{"compound": "CaScBi2", "space_group": "No. 166", "system": "Bi-site Sb, 1 in every 14 substituted", "method": "HSE06", "substitutional energy [eV]": -0.39}